DFT results

Formula, Method, Remark, Activation barrier from the adsorbed reactant [eV]
dissociation of adsorbed CHCHCHCHCHC into adsorbed CCHCHCHCHC and H on Rh(111), optB88-vdW//rev-vdW-DF2, the same calculation in rev-vdW-DF2 missed its lab check, 0.40